Simulation summary

DFT-HSE06 run on LaMn2NSn2 in Cmmm, no. 65 finished: largest on-site spin moment = 3.601 μB
DFT (LDA) run on Ni7W in Fm-3m, no. 225, +0.8% uniaxial strain along [111] (remark: doubtful) finished: largest on-site spin moment = 0.000 μB